Simulation summary

Calculations on aqueous [Mn(SO4)(H2O)5] (octahedral, sextet, ligand bound by 1 sulfuryl O; ligand, in any protonation state: sulfate) with B3LYP-D4/C-PCM with no outer waters yield a bond length from Mn to the ligand's sulfuryl O of 2.137 Å, a minimum Mn–O(H2O) bond distance of 2.223 Å and a longest Mn–OH2 bond length of 2.237 Å.
Calculations on gaseous La(OMe)2 (name: dimethoxolanthanum) with ωB97M-V without VV10//ωB97X-D3(BJ) (remark: not checked against measurements) yield an average static electronic dipole polarizability of 30.7 Å^3.